At the HSE06 level, a W-for-Ga substitution (W_Ga) in zinc-blende GaAs in #216 (charge 0, spin 1/2, about D2d symmetry, nucleus: As with 1 W at 2.45 Å and 3 Ga at 2.47 Å, 2.45 Å from the atom with the most spin, mean of 4 alike) (remark: the ground state is unsure; the isotropic part lacks core polarization; in a test radical the isotropic part was over 25% off the all-electron value) shows a ⁷⁵As principal hyperfine coupling constant of smallest magnitude of -44.0 MHz, a ⁷⁵As principal hyperfine coupling constant of intermediate magnitude of -48.7 MHz and a ⁷⁵As principal hyperfine coupling constant of largest magnitude of -58.7 MHz.

At the HSE06 level, a pair made of a F-for-N substitution and an As-for-N substitution (F_N–As_N) in α-GaN (charge +1, spin 1/2, about C1 symmetry, nucleus: As with 4 Ga at 2.27 to 2.31 Å, part of the defect, 2.28 Å from the atom with the most spin) (remark: this charge is never the stable one; the isotropic part lacks core polarization; in a test radical the isotropic part was over 25% off the all-electron value) shows a ⁷⁵As principal hyperfine coupling constant of smallest magnitude of 19.2 MHz, a ⁷⁵As principal hyperfine coupling constant of intermediate magnitude of 20.5 MHz and a ⁷⁵As principal hyperfine coupling constant of largest magnitude of 50.4 MHz.